Computed values

## a shorted capacitor of polar (Pca21) Hf0.5Zr0.5O2 (111) between Rh(111) electrodes, 6 cation planes thick, ordered alloy, fcc Rh strained to fit the film, abrupt single-domain model, polarization counted from cubic fluorite, with 1/2 O added for each outermost cation at its top interface, polarized away from the top interface
PBEsol with a finer k-mesh on r²SCAN+rVV10 geometries results
remark: the same calculation in HSE06 missed its lab check
E_C − E_F at the interface that the polarisation points away from: 2.30 eV
Φ_n (P pointing toward the interface): 1.94 eV
p-type Schottky barrier with polarisation pointing away from the interface: 1.70 eV
hole Schottky barrier height with polarization pointing toward the interface: 2.06 eV

## amorphous In-Zn oxide (In:Zn = 1:1), O atom (bonded to 2 In and 1 Zn at 1.92 to 2.11 Å), defect-free, quenched sample 5
LAK on r²SCAN geometries results
remark: such values missed their lab check; a learned potential made the glass
C_Q(¹⁷O): 3.04 MHz

## amorphous SiO2 with 4.1 OH per nm², surface O atom (bonded to Si, and to Si of the adsorbate; 0.3 Å below the adsorbate-free surface's top heavy atom; one of 2 alike) beside the adsorbed product of the step O-H* + O-SiF3* → (O)2SiF2* + HF (earlier: SiF4 binds at O-H and loses F as HF), coverage 0.69 per nm²
r²SCAN+rVV10 results
remark: one small patch, and a learned potential made the glass; the surface is metastable, as it has a lower form; the product may have lower forms
O–Si bond length: 1.63 Å
r(O_surf–Si_ads): 1.61 Å

## clean GaP(110), etch step CH2F2(g) → CH2F (on 1 P) + F (on 1 Ga) (CH2F2 breaking its C-F bond), 1.25 nm² surface cell
HSE06-D3(BJ)//r²SCAN+rVV10 results
remark: not checked against measurements
E_ads before reaction (negative = bound): -0.35 eV
reaction energy relative to the separated reactants: -1.24 eV